Calculated properties

* (11-20) rhombohedral CoZnAsBr surface (R3m), 7.0 Å thick film: PBEsol electron work function 4.5 eV
* (11-20) rhombohedral ordered InP<sub>0.2</sub>As<sub>0.4</sub>Sb<sub>0.4</sub> surface (R3m), 4.5 Å thick film: LDA conduction band minimum below the vacuum level 3.9 eV
* orthorhombic HfZrTiN<sub>3</sub> (Imm2), neutral Zr<sub>Hf</sub>, cell size N<sub>atoms</sub> = 30: PBEsol average outward displacement of the defect's nearest neighbors 0.029 Å, displacement d<sub>max</sub> of the most displaced host atom 0.034 Å
* orthorhombic Sr<sub>2</sub>SnS<sub>4</sub> (Ama2), neutral V<sub>S</sub> (3-fold site), 28-atom cell, μ<sub>i</sub> = μ<sub>i</sub>(pure element): MS2 (remark: doubtful: it includes the strain energy of another functional's geometry) defect formation energy 1.7 eV